DFT results

DFT-HSE06 gives Li3CeBi2 (space group P-3m1) (-1.5% biaxial strain in the (10-10) plane) a magnetization M of 0.17 Bohr magnetons per atom.
LDA+SOC predicts that Mn2AlSi (space group No. 123) has a magnetization M of 0.59 Bohr magnetons per atom.
optB86b-vdW predicts that YMn2Zn (space group R3m) has a magnetization M of 0.00 Bohr magnetons per atom.
optB88-vdW gives CrNiAuPd (space group No. 47) a magnetization M of 0.80 Bohr magnetons per atom.
DFT (LDA) gives RbFeS2 (space group No. 15) (constrained to the RbFeSe2 lattice) a magnetization M of 0.00 Bohr magnetons per atom.
AM05 predicts that Fe3GaSi2 (space group P6/mmm) (-0.8% biaxial strain in the (0001) plane) has a magnetization M of 0.00 Bohr magnetons per atom.
AM05 gives Cu2CrInO4 (space group No. 12) (remark: not the ground state) a magnetization M of 0.00 Bohr magnetons per atom.
DFT (LDA) predicts that WRuCo2 (space group No. 119) has a magnetization M of 0.23 Bohr magnetons per atom.
mBEEF gives TiAu2 (space group No. 139) (biaxially strained by +1.2% in the (100) plane) a magnetization M of 0.19 Bohr magnetons per atom.
PBEsol+SOC predicts that Mn2FeAl3 (space group P4/mmm) (+2.25% shear strain between [001] and [110]) has a magnetization M of 0.69 Bohr magnetons per atom.
DFT-HSE06 predicts that Nb2IrCo3 (space group No. 166) (constrained to the Zr2IrCo3 lattice) has a magnetization M of 1.04 Bohr magnetons per atom.
DFT-HSE06 predicts that Nb3CrC4 (space group No. 221) (biaxially strained by -1% in the (001) plane) has a magnetization M of 0.29 Bohr magnetons per atom.
DFT-HSE06 gives LaFeF6 (space group No. 225) (biaxially strained by +0.8% in the (110) plane) a magnetization M of 0.62 Bohr magnetons per atom.
DFT-HSE06 predicts that Fe4BiAs (space group No. 74) has a magnetization M of 2.01 Bohr magnetons per atom.
DFT-r2SCAN predicts that Y4NbV3Si4 (space group No. 121) (constrained to the Sc4NbV3Si4 lattice) (remark: doubtful: two programs disagree under PBEsol) has a magnetization M of 0.20 Bohr magnetons per atom.
DFT (LDA) gives VPbO2 (space group No. 166) a magnetization M of 0.42 Bohr magnetons per atom.
DFT-PBEsol gives MnNi (space group Pmma) (on the lattice of MnPt) a magnetization M of 0.00 Bohr magnetons per atom.
optB88-vdW+U gives hexagonal Gd2O3 (space group P-3m1) a magnetization M of 2.80 Bohr magnetons per atom.
DFT-PBEsol gives PtPd3Mn4 (space group No. 139) a magnetization M of 0.00 Bohr magnetons per atom.
rev-vdW-DF2 gives Ti2V3CN4 (space group No. 187) (constrained to the Ti2Nb3CN4 lattice) a magnetization M of 0.13 Bohr magnetons per atom.
DFT-PBEsol gives B20 manganese silicide a magnetization M of 0.45 Bohr magnetons per atom. Experimentally, it has a saturation moment per atom of 0.2 μB (B20, spontaneous moment per Mn; helimagnetic in zero field).
r2SCAN+rVV10 predicts that ZrTiPbO2 (space group Cmcm) has a magnetization M of 0.22 Bohr magnetons per atom.
DFT-HSE06 gives Co3Ni2 (space group No. 12) (remark: doubtful: the cell isn't fully relaxed) a magnetization M of 1.49 Bohr magnetons per atom. When Co0.6Ni0.4 (alloy, Fm-3m) is measured, the saturation moment per atom is 1.33 μB.
PBEsol+SOC predicts that SrEuCu2As2 (space group No. 164) has a magnetization M of 1.16 Bohr magnetons per atom.
DFT-r2SCAN gives ordered MgMnSe0.5Te1.5 (space group No. 115) (remark: not the ground state) a magnetization M of 1.25 Bohr magnetons per atom.
DFT-r2SCAN gives SrVF6 (space group No. 166) (biaxially strained by +2% in the (11-20) plane, cell otherwise fixed) a magnetization M of 0.12 Bohr magnetons per atom.
DFT (LDA) predicts that FeCo2NiB2 (space group No. 42) has a magnetization M of 0.64 Bohr magnetons per atom.
DFT-HSE06 gives Y2CoCuC (space group No. 123) (constrained to the Y2CoPdC lattice) a magnetization M of 0.01 Bohr magnetons per atom.
BEEF-vdW gives 1T-chromium diselenide a magnetization M of 0.74 Bohr magnetons per atom.
PBEsol+SOC gives CoNi5Al2 (space group No. 139) a magnetization M of 0.31 Bohr magnetons per atom.
rVV10 gives MnSeF (space group P3m1) a magnetization M of 1.33 Bohr magnetons per atom.
SCAN+rVV10 gives Cs2PuCl6 (space group P-3m1) a magnetization M of 0.44 Bohr magnetons per atom.